DFT results

Formula; System; Method; Remark; Result
free pair of neutral cobalt and osmium atoms; lowest-energy electronic solution found, vs. two non-interacting atoms; scalar-relativistic PBE0; not checked against measurements; "interaction energy (0.35 Å apart) 7342.4 eV; interaction energy (0.4 Å apart) 4953.2 eV; interaction energy (0.45 Å apart) 3456.6 eV; interaction energy (0.5 Å apart) 2478.8 eV; interaction energy (0.6 Å apart) 1327.9 eV; interaction energy (0.7 Å apart) 718.2 eV"
free pair of neutral magnesium and rubidium atoms; lowest-energy electronic solution found, vs. two non-interacting atoms; scalar-relativistic CCSD(T); not checked against measurements; "interaction energy (0.3 Å apart) 3466.1 eV; interaction energy (0.35 Å apart) 2363.0 eV; interaction energy (0.4 Å apart) 1680.1 eV; interaction energy (0.45 Å apart) 1239.6 eV; interaction energy (0.5 Å apart) 938.0 eV; interaction energy (0.6 Å apart) 543.0 eV"
free pair of neutral titanium and hafnium atoms; lowest-energy electronic solution found, vs. two non-interacting atoms; scalar-relativistic Hartree-Fock; not checked against measurements; "interaction energy (0.3 Å apart) 8901.9 eV; interaction energy (0.35 Å apart) 5926.7 eV; interaction energy (0.4 Å apart) 4041.1 eV; interaction energy (0.45 Å apart) 2808.2 eV; interaction energy (0.5 Å apart) 2002.6 eV; interaction energy (0.6 Å apart) 1091.3 eV"
free pair of neutral boron and potassium atoms; lowest-energy electronic solution found, vs. two non-interacting atoms; scalar-relativistic MP2; not checked against measurements; interaction energy (2.2 Å apart) -0.224 eV
an isolated pair of neutral Sc and La atoms; lowest electronic state found, relative to the separate atoms; scalar-relativistic LDA; not checked against measurements; "interaction energy (0.7 Å apart) 610.1 eV; interaction energy (0.8 Å apart) 382.5 eV; interaction energy (0.9 Å apart) 250.2 eV; interaction energy (1 Å apart) 163.7 eV; interaction energy (1.1 Å apart) 105.9 eV; interaction energy (1.2 Å apart) 69.76 eV"
an isolated pair of neutral Si and Mn atoms; lowest electronic state found, relative to the separate atoms; scalar-relativistic CCSD(T); not checked against measurements; "interaction energy (0.15 Å apart) 11840.5 eV; interaction energy (0.2 Å apart) 6775.7 eV; interaction energy (0.25 Å apart) 4328.3 eV; interaction energy (0.3 Å apart) 2871.9 eV; interaction energy (0.35 Å apart) 1939.5 eV; interaction energy (0.4 Å apart) 1354.7 eV"
free pair of neutral titanium and germanium atoms; lowest-energy electronic solution found, vs. two non-interacting atoms; scalar-relativistic MP2; not checked against measurements; "interaction energy (0.25 Å apart) 7673.5 eV; interaction energy (0.3 Å apart) 4975.7 eV; interaction energy (0.35 Å apart) 3414.9 eV; interaction energy (0.4 Å apart) 2442.2 eV; interaction energy (0.45 Å apart) 1713.5 eV; interaction energy (0.5 Å apart) 1215.6 eV"
free pair of neutral nitrogen and strontium atoms; lowest-energy electronic solution found, vs. two non-interacting atoms; scalar-relativistic MP2; not checked against measurements; "interaction energy (0.45 Å apart) 780.9 eV; interaction energy (0.5 Å apart) 581.0 eV; interaction energy (0.6 Å apart) 340.4 eV; interaction energy (0.7 Å apart) 204.5 eV; interaction energy (0.8 Å apart) 121.6 eV; interaction energy (0.9 Å apart) 71.90 eV"
free pair of neutral aluminum and selenium atoms; lowest-energy electronic solution found, vs. two non-interacting atoms; scalar-relativistic Hartree-Fock; not checked against measurements; "interaction energy (0.5 Å apart) 905.8 eV; interaction energy (0.7 Å apart) 303.2 eV; interaction energy (0.8 Å apart) 182.9 eV; interaction energy (0.9 Å apart) 116.3 eV; interaction energy (1 Å apart) 77.16 eV; interaction energy (1.1 Å apart) 52.35 eV"
an isolated pair of neutral Y and Xe atoms; lowest electronic state found, relative to the separate atoms; scalar-relativistic PBE0; not checked against measurements; "interaction energy (0.8 Å apart) 628.2 eV; interaction energy (0.9 Å apart) 404.4 eV; interaction energy (1 Å apart) 272.9 eV; interaction energy (1.1 Å apart) 189.4 eV; interaction energy (1.2 Å apart) 133.5 eV; interaction energy (1.3 Å apart) 94.95 eV"
free pair of neutral yttrium and tellurium atoms; lowest-energy electronic solution found, vs. two non-interacting atoms; scalar-relativistic Hartree-Fock; not checked against measurements; "interaction energy (0.8 Å apart) 615.9 eV; interaction energy (0.9 Å apart) 389.1 eV; interaction energy (1 Å apart) 257.7 eV; interaction energy (1.1 Å apart) 176.0 eV; interaction energy (1.2 Å apart) 121.8 eV; interaction energy (1.3 Å apart) 84.75 eV"
free pair of neutral chlorine and iridium atoms; lowest-energy electronic solution found, vs. two non-interacting atoms; scalar-relativistic ωB97M-V; "not checked against measurements; lacks spin-orbit coupling, which matters here"; "interaction energy (1 Å apart) 131.2 eV; interaction energy (1.1 Å apart) 80.27 eV; interaction energy (1.2 Å apart) 49.06 eV; interaction energy (1.3 Å apart) 29.45 eV; interaction energy (1.4 Å apart) 16.91 eV; interaction energy (1.5 Å apart) 8.857 eV"